Simulation summary

## F on O's site in amorphous Ga-Zn oxide (Ga:Zn = 2:1), at an O site originally bonded to Ga at 1.84 Å, Ga at 1.86 Å, Ga at 1.87 Å
HSE06 (relaxed in HSE06) results
remark: a learned potential made the glass; not checked against measurements; one site in one model; the ion has left its site, so it's more like an interstitial near a neutral vacancy
(+/−) defect level below the bottom of the conduction band: -0.03 eV

## single gas-phase pair of neutral H and Al atoms, lowest electronic state found, head-on collision, by centre-of-mass energy
scalar-relativistic MP2 results
remark: not checked against measurements
distance of closest approach at 1 eV: 1.079 Å
distance of closest approach at 3 eV: 1.001 Å
distance of closest approach at 10 eV: 0.839 Å
distance of closest approach at 30 eV: 0.622 Å
distance of closest approach at 100 eV: 0.3641 Å
distance of closest approach at 300 eV: 0.212 Å

## reaction Al(C2H5)2(acac)* → Al(C2H5)(acac)* + C2H5* on Al/Ir-terminated IrAl(110), acac: acetylacetonate
r2SCAN+rVV10//rev-vdW-DF2 results
remark: the same calculation in rev-vdW-DF2 missed its lab check
transition-state energy referenced to the vapor-phase reactant: -2.12 eV

## amorphous 1:1:4 indium-gallium-zinc oxide, Zn atom (bonded to 4 O; 3.50 Å from the defect) at an O vacancy (charge 0; the missing O was bonded to 1 In, 1 Ga and 1 Zn; nearest metals Ga at 1.4 Å, Zn at 1.5 Å, In at 2.8 Å, Ga at 3.3 Å and Zn at 3.5 Å)
HSE06 on r2SCAN geometries results
remark: such values missed their lab check; a learned potential made the glass; the sign means little, as η is near 1
zinc-67 quadrupolar coupling C_Q: -17.5 MHz